Computed values

AlB2-type TaB2 (P6/mmm) by HSE06 (remark: not checked against measurements) => a-axis ρ₀λ figure of merit in the constant-mean-free-path approximation 5.83 ×10⁻¹⁶ Ω m², ρ₀λ product along c (constant mean free path approximation) 5.61 ×10⁻¹⁶ Ω m², (ρ₀λ)_avg, average over transport directions, constant mean free path 5.75 ×10⁻¹⁶ Ω m²
RbBi2 (Fd-3m), r2SCAN structure by r2SCAN (remark: without dispersion, so weakly bound layers or chains may lie too far apart) => resistivity–mean free path product, constant-λ approximation 14.8 ×10⁻¹⁶ Ω m²
BaPdSi3 (#107), structure optimized with r2SCAN by PBEsol => a-axis ρ₀λ figure of merit in the constant-mean-free-path approximation 12.9 ×10⁻¹⁶ Ω m², ρ₀λ product along c (constant mean free path approximation) 24.5 ×10⁻¹⁶ Ω m², resistivity scaling figure of merit ρλ (constant-λ approximation, from orientation-averaged σ) 15.4 ×10⁻¹⁶ Ω m²
La2RhIn8 (#123), structure optimized with r2SCAN by HSE06 => a-axis ρ₀λ figure of merit in the constant-mean-free-path approximation 14.6 ×10⁻¹⁶ Ω m², ρ₀λ product along c (constant mean free path approximation) 33.1 ×10⁻¹⁶ Ω m², resistivity scaling figure of merit ρλ (constant-λ approximation, from orientation-averaged σ) 18.0 ×10⁻¹⁶ Ω m²
full-Heusler LiPd2Ge, structure optimized with r2SCAN by LAK (remark: the lattice has imaginary phonons at 295 K in one or more functionals) => resistivity–mean free path product, constant-λ approximation 7.81 ×10⁻¹⁶ Ω m²
La2Te5 (#63), r²SCAN meta-GGA geometry, axes labelled b, c, a from longest to shortest by r2SCAN+SOC (remark: without dispersion, so weakly bound layers or chains may lie too far apart) => a-axis ρ₀λ figure of merit in the constant-mean-free-path approximation 17.1 ×10⁻¹⁶ Ω m², product of bulk resistivity and electron mean free path for current along b, with constant mean free path 230000 ×10⁻¹⁶ Ω m², ρ₀λ product along c (constant mean free path approximation) 17.1 ×10⁻¹⁶ Ω m², resistivity scaling figure of merit ρλ (constant-λ approximation, from orientation-averaged σ) 25.7 ×10⁻¹⁶ Ω m²
TiSb2 (I4/mcm), r2SCAN structure by r2SCAN+SOC => a-axis ρ₀λ figure of merit in the constant-mean-free-path approximation 80.4 ×10⁻¹⁶ Ω m², ρ₀λ product along c (constant mean free path approximation) 59.6 ×10⁻¹⁶ Ω m², resistivity scaling figure of merit ρλ (constant-λ approximation, from orientation-averaged σ) 72.0 ×10⁻¹⁶ Ω m²
Ca2Hg (#62), relaxed using the r2SCAN functional, b the shortest axis and c the longest by r2SCAN => a-axis ρ₀λ figure of merit in the constant-mean-free-path approximation 30.9 ×10⁻¹⁶ Ω m², product of bulk resistivity and electron mean free path for current along b, with constant mean free path 14.2 ×10⁻¹⁶ Ω m², ρ₀λ product along c (constant mean free path approximation) 33.0 ×10⁻¹⁶ Ω m², resistivity scaling figure of merit ρλ (constant-λ approximation, from orientation-averaged σ) 22.6 ×10⁻¹⁶ Ω m²
Au3Cd5 (I4/mcm), r2SCAN structure by HSE06 => a-axis ρ₀λ figure of merit in the constant-mean-free-path approximation 24.8 ×10⁻¹⁶ Ω m², ρ₀λ product along c (constant mean free path approximation) 22.1 ×10⁻¹⁶ Ω m², resistivity scaling figure of merit ρλ (constant-λ approximation, from orientation-averaged σ) 23.8 ×10⁻¹⁶ Ω m²
YIrGe (#62), relaxed using the r2SCAN functional, b the shortest axis and c the longest by r2SCAN+SOC => a-axis ρ₀λ figure of merit in the constant-mean-free-path approximation 41.9 ×10⁻¹⁶ Ω m², product of bulk resistivity and electron mean free path for current along b, with constant mean free path 24.6 ×10⁻¹⁶ Ω m², ρ₀λ product along c (constant mean free path approximation) 33.2 ×10⁻¹⁶ Ω m², resistivity scaling figure of merit ρλ (constant-λ approximation, from orientation-averaged σ) 31.7 ×10⁻¹⁶ Ω m²
YRe4Si2 (P42/mnm), r2SCAN structure by PBEsol => a-axis ρ₀λ figure of merit in the constant-mean-free-path approximation 20.1 ×10⁻¹⁶ Ω m², ρ₀λ product along c (constant mean free path approximation) 10.1 ×10⁻¹⁶ Ω m², resistivity scaling figure of merit ρλ (constant-λ approximation, from orientation-averaged σ) 15.1 ×10⁻¹⁶ Ω m²
D023 Al3Zr (I4/mmm), r2SCAN structure by PBEsol => a-axis ρ₀λ figure of merit in the constant-mean-free-path approximation 16.1 ×10⁻¹⁶ Ω m², ρ₀λ product along c (constant mean free path approximation) 30.8 ×10⁻¹⁶ Ω m², resistivity scaling figure of merit ρλ (constant-λ approximation, from orientation-averaged σ) 19.1 ×10⁻¹⁶ Ω m²
Pd2B (#58) by r2SCAN+SOC (remark: not checked against measurements) => a-axis ρ₀λ figure of merit in the constant-mean-free-path approximation 13.1 ×10⁻¹⁶ Ω m², product of bulk resistivity and electron mean free path for current along b, with constant mean free path 7.81 ×10⁻¹⁶ Ω m², ρ₀λ product along c (constant mean free path approximation) 22.3 ×10⁻¹⁶ Ω m², (ρ₀λ)_avg, average over transport directions, constant mean free path 12.0 ×10⁻¹⁶ Ω m²
YCu4Al8 (#139), structure optimized with r2SCAN by PBEsol => a-axis ρ₀λ figure of merit in the constant-mean-free-path approximation 17.4 ×10⁻¹⁶ Ω m², ρ₀λ product along c (constant mean free path approximation) 16.8 ×10⁻¹⁶ Ω m², resistivity scaling figure of merit ρλ (constant-λ approximation, from orientation-averaged σ) 17.2 ×10⁻¹⁶ Ω m²
TaBe3 (#166), structure optimized with r2SCAN by PBEsol => a-axis ρ₀λ figure of merit in the constant-mean-free-path approximation 17.5 ×10⁻¹⁶ Ω m², ρ₀λ product along c (constant mean free path approximation) 21.3 ×10⁻¹⁶ Ω m², resistivity scaling figure of merit ρλ (constant-λ approximation, from orientation-averaged σ) 18.7 ×10⁻¹⁶ Ω m²
Li2AuSn2 (#141), structure optimized with r2SCAN by PBEsol => a-axis ρ₀λ figure of merit in the constant-mean-free-path approximation 16.8 ×10⁻¹⁶ Ω m², ρ₀λ product along c (constant mean free path approximation) 23.9 ×10⁻¹⁶ Ω m², resistivity scaling figure of merit ρλ (constant-λ approximation, from orientation-averaged σ) 18.6 ×10⁻¹⁶ Ω m²
ZrVP (#62), relaxed using the r2SCAN functional, b the shortest axis and c the longest by r2SCAN+SOC => a-axis ρ₀λ figure of merit in the constant-mean-free-path approximation 20.0 ×10⁻¹⁶ Ω m², product of bulk resistivity and electron mean free path for current along b, with constant mean free path 25.7 ×10⁻¹⁶ Ω m², ρ₀λ product along c (constant mean free path approximation) 22.2 ×10⁻¹⁶ Ω m², resistivity scaling figure of merit ρλ (constant-λ approximation, from orientation-averaged σ) 22.4 ×10⁻¹⁶ Ω m²
B19 MoPt by r2SCAN (remark: not checked against measurements) => a-axis ρ₀λ figure of merit in the constant-mean-free-path approximation 8.64 ×10⁻¹⁶ Ω m², product of bulk resistivity and electron mean free path for current along b, with constant mean free path 7.44 ×10⁻¹⁶ Ω m², ρ₀λ product along c (constant mean free path approximation) 18.8 ×10⁻¹⁶ Ω m², (ρ₀λ)_avg, average over transport directions, constant mean free path 9.89 ×10⁻¹⁶ Ω m²
Ba5Al5Sn (#187), structure optimized with r2SCAN by LAK => a-axis ρ₀λ figure of merit in the constant-mean-free-path approximation 46.5 ×10⁻¹⁶ Ω m², ρ₀λ product along c (constant mean free path approximation) 57.9 ×10⁻¹⁶ Ω m², resistivity scaling figure of merit ρλ (constant-λ approximation, from orientation-averaged σ) 49.7 ×10⁻¹⁶ Ω m²
YPtSi (#62), relaxed using the r2SCAN functional, b the shortest axis and c the longest by HSE06 => a-axis ρ₀λ figure of merit in the constant-mean-free-path approximation 22.7 ×10⁻¹⁶ Ω m², product of bulk resistivity and electron mean free path for current along b, with constant mean free path 11.0 ×10⁻¹⁶ Ω m², ρ₀λ product along c (constant mean free path approximation) 22.9 ×10⁻¹⁶ Ω m², resistivity scaling figure of merit ρλ (constant-λ approximation, from orientation-averaged σ) 16.8 ×10⁻¹⁶ Ω m²
ZrBi (#63), crystal structure from r²SCAN, cell edges a, b, c in order of increasing length by LAK => a-axis ρ₀λ figure of merit in the constant-mean-free-path approximation 30.4 ×10⁻¹⁶ Ω m², product of bulk resistivity and electron mean free path for current along b, with constant mean free path 39.8 ×10⁻¹⁶ Ω m², ρ₀λ product along c (constant mean free path approximation) 24.9 ×10⁻¹⁶ Ω m², resistivity scaling figure of merit ρλ (constant-λ approximation, from orientation-averaged σ) 30.6 ×10⁻¹⁶ Ω m²
La7Ni3 (#186), structure optimized with r2SCAN by HSE06 => a-axis ρ₀λ figure of merit in the constant-mean-free-path approximation 35.5 ×10⁻¹⁶ Ω m², ρ₀λ product along c (constant mean free path approximation) 26.1 ×10⁻¹⁶ Ω m², resistivity scaling figure of merit ρλ (constant-λ approximation, from orientation-averaged σ) 31.7 ×10⁻¹⁶ Ω m²
LuCuSn (#186), structure optimized with r2SCAN by r2SCAN+SOC => a-axis ρ₀λ figure of merit in the constant-mean-free-path approximation 46.8 ×10⁻¹⁶ Ω m², ρ₀λ product along c (constant mean free path approximation) 110 ×10⁻¹⁶ Ω m², resistivity scaling figure of merit ρλ (constant-λ approximation, from orientation-averaged σ) 57.9 ×10⁻¹⁶ Ω m²
SrPdTl2 (#63), r²SCAN meta-GGA geometry, axes labelled b, c, a from longest to shortest by HSE06 => a-axis ρ₀λ figure of merit in the constant-mean-free-path approximation 13.5 ×10⁻¹⁶ Ω m², product of bulk resistivity and electron mean free path for current along b, with constant mean free path 18.5 ×10⁻¹⁶ Ω m², ρ₀λ product along c (constant mean free path approximation) 16.8 ×10⁻¹⁶ Ω m², resistivity scaling figure of merit ρλ (constant-λ approximation, from orientation-averaged σ) 16.0 ×10⁻¹⁶ Ω m²
NiAs-type RhBi (P63/mmc), r2SCAN structure by PBEsol (remark: the lattice has imaginary phonons at 295 K in one or more functionals) => a-axis ρ₀λ figure of merit in the constant-mean-free-path approximation 8.41 ×10⁻¹⁶ Ω m², ρ₀λ product along c (constant mean free path approximation) 11.1 ×10⁻¹⁶ Ω m², resistivity scaling figure of merit ρλ (constant-λ approximation, from orientation-averaged σ) 9.14 ×10⁻¹⁶ Ω m²
Ba3Ir4Ge16 (#139), structure optimized with r2SCAN by r2SCAN+SOC => a-axis ρ₀λ figure of merit in the constant-mean-free-path approximation 27.0 ×10⁻¹⁶ Ω m², ρ₀λ product along c (constant mean free path approximation) 47.2 ×10⁻¹⁶ Ω m², resistivity scaling figure of merit ρλ (constant-λ approximation, from orientation-averaged σ) 31.5 ×10⁻¹⁶ Ω m²
BaRu2Ge2 (#70), crystal structure from r²SCAN, cell edges a, b, c in order of increasing length by HSE06 => a-axis ρ₀λ figure of merit in the constant-mean-free-path approximation 88.5 ×10⁻¹⁶ Ω m², product of bulk resistivity and electron mean free path for current along b, with constant mean free path 62.6 ×10⁻¹⁶ Ω m², ρ₀λ product along c (constant mean free path approximation) 204 ×10⁻¹⁶ Ω m², resistivity scaling figure of merit ρλ (constant-λ approximation, from orientation-averaged σ) 93.3 ×10⁻¹⁶ Ω m²
SrPt2As2 (#129), structure optimized with r2SCAN by PBEsol => a-axis ρ₀λ figure of merit in the constant-mean-free-path approximation 12.3 ×10⁻¹⁶ Ω m², ρ₀λ product along c (constant mean free path approximation) 42.1 ×10⁻¹⁶ Ω m², resistivity scaling figure of merit ρλ (constant-λ approximation, from orientation-averaged σ) 16.1 ×10⁻¹⁶ Ω m²
Zr5Pb3Si (#193), structure optimized with r2SCAN by r2SCAN => a-axis ρ₀λ figure of merit in the constant-mean-free-path approximation 30.7 ×10⁻¹⁶ Ω m², ρ₀λ product along c (constant mean free path approximation) 15.5 ×10⁻¹⁶ Ω m², resistivity scaling figure of merit ρλ (constant-λ approximation, from orientation-averaged σ) 23.1 ×10⁻¹⁶ Ω m²
Y4RuCd (F-43m), r2SCAN structure by HSE06 => resistivity–mean free path product, constant-λ approximation 74.0 ×10⁻¹⁶ Ω m²
Y2CoGa8 (#123), structure optimized with r2SCAN by PBEsol => a-axis ρ₀λ figure of merit in the constant-mean-free-path approximation 11.2 ×10⁻¹⁶ Ω m², ρ₀λ product along c (constant mean free path approximation) 31.2 ×10⁻¹⁶ Ω m², resistivity scaling figure of merit ρλ (constant-λ approximation, from orientation-averaged σ) 14.3 ×10⁻¹⁶ Ω m²
Heusler Au2ScAl by r2SCAN (remark: not checked against measurements; the phonons aren't converged; the lattice has imaginary phonons at 295 K in one or more functionals) => resistivity–mean free path product, constant-λ approximation 10.4 ×10⁻¹⁶ Ω m²